First-principles data

| formula | symmetry | system | functional | result |
|---|---|---|---|---|
| Ca2Ir3AuGe4 | P-4m2, No. 115 | point defect Xe_i^{×}, 30-atom cell | r²SCAN | N(E) within ~0.4 eV of EF 0.400 states/eV per atom |
| CsSrBr3 (cesium strontium bromide) | R3c, No. 161 | (11-20) surface plane, 8.4 Å film | PBEsol+D3(BJ) | CBM depth below vacuum 1.78 eV |